* MgNiO2 in R-3m, temperature: 300: r2SCAN+U share of the heat-carrying phonons' scattering that is by four-phonon collisions at 300 K by the Boltzmann equation in r2SCAN+U 6.0 %, free path beyond which half of the heat is carried at 300 K by the Boltzmann equation in r2SCAN+U 46.8 nm, rise in the lattice thermal conductivity in r2SCAN+U at 300 K with one isotope of each element 6.1 %
* Cu2NiGeO4 in P2/m, temperature: 300: r2SCAN+U share of the heat-carrying phonons' scattering that is by four-phonon collisions at 300 K by the Boltzmann equation in r2SCAN+U 15.5 %, free path beyond which half of the heat is carried at 300 K by the Boltzmann equation in r2SCAN+U 110.9 nm, rise in the lattice thermal conductivity in r2SCAN+U at 300 K with one isotope of each element 2.7 %
* Ni2TiO4 in Fd-3m, temperature: 300: r2SCAN+U+rVV10 share of the heat-carrying phonons' scattering that is by four-phonon collisions at 300 K by the Boltzmann equation in r2SCAN+U 3.7 %, free path beyond which half of the heat is carried at 300 K by the Boltzmann equation in r2SCAN+U 139.6 nm
* triclinic bismuth nickelate, temperature: 300: r2SCAN+U share of the heat-carrying phonons' scattering that is by four-phonon collisions at 300 K by the Boltzmann equation in r2SCAN+U 5.2 %, free path beyond which half of the heat is carried at 300 K by the Boltzmann equation in r2SCAN+U 43.9 nm
* NiCoO2 in R-3m, temperature: 300, grain: 20: r2SCAN+U share of the heat-carrying phonons' scattering that is by four-phonon collisions at 300 K by the Boltzmann equation in r2SCAN+U 7.0 %, free path beyond which half of the heat is carried at 300 K by the Boltzmann equation in r2SCAN+U 53.5 nm
* Zn3MoO4 in P42/mmc, temperature: 300: r2SCAN+U share of the heat-carrying phonons' scattering that is by four-phonon collisions at 300 K by the Boltzmann equation in r2SCAN+U 11.9 %, free path beyond which half of the heat is carried at 300 K by the Boltzmann equation in r2SCAN+U 57.7 nm, rise in the lattice thermal conductivity in r2SCAN+U at 300 K with one isotope of each element 9.5 %
* Ni2VO4F in P21/c, temperature: 300: r2SCAN+U share of the heat-carrying phonons' scattering that is by four-phonon collisions at 300 K by the Boltzmann equation in r2SCAN+U 6.6 %, free path beyond which half of the heat is carried at 300 K by the Boltzmann equation in r2SCAN+U 48.5 nm
* GeVF8 in Pmna, temperature: 300: r2SCAN+U+rVV10 share of the heat-carrying phonons' scattering that is by four-phonon collisions at 300 K by the Boltzmann equation in r2SCAN+U 13.4 %, free path beyond which half of the heat is carried at 300 K by the Boltzmann equation in r2SCAN+U 14.2 nm
* TaVO4 in P42, temperature: 300: r2SCAN+U share of the heat-carrying phonons' scattering that is by four-phonon collisions at 300 K by the Boltzmann equation in r2SCAN+U 5.4 %, free path beyond which half of the heat is carried at 300 K by the Boltzmann equation in r2SCAN+U 69.3 nm
* MgCo(CO3)2 in R-3, temperature: 300: r2SCAN+U share of the heat-carrying phonons' scattering that is by four-phonon collisions at 300 K by the Boltzmann equation in r2SCAN+U 8.7 %, free path beyond which half of the heat is carried at 300 K by the Boltzmann equation in r2SCAN+U 19.5 nm